compound; symmetry; system; method; remark; result
Sc3Co2Pd; P4/mmm, No. 123; Zn at the Co position, 1 in 8; TASK; doubtful; cell spin magnetic moment 2.325 μB
MgZn5SeTe5; P3m1, No. 156; Sb at the Mg position, 1 in 4; r2SCAN+D3(BJ); -; "cell spin magnetic moment 1 μB; maximum local spin moment 0.391 μB"